DFT results

According to r2SCAN+rVV10//rev-vdW-DF2, C₂H₂(ads) on hex. MoSi₂(101̄1) (Si-term.) (remark: the same calculation in rev-vdW-DF2 missed its lab check on binding energies) has a harmonic free energy of adsorption at 10 Pa and 200 °C of -1.67 eV, a harmonic free energy of adsorption at 10 Pa and 300 °C of -1.41 eV and a harmonic free energy of adsorption at 10 Pa and 400 °C of -1.14 eV. According to rev-vdW-DF2, W(110) with adsorbed WOI₂ (remark: this method missed its lab check on binding energies; some starts fell apart, so it may be short-lived) has a harmonic free energy of adsorption at 10 Pa and 200 °C of -4.64 eV, a harmonic free energy of adsorption at 10 Pa and 300 °C of -4.34 eV and a harmonic free energy of adsorption at 10 Pa and 400 °C of -4.04 eV.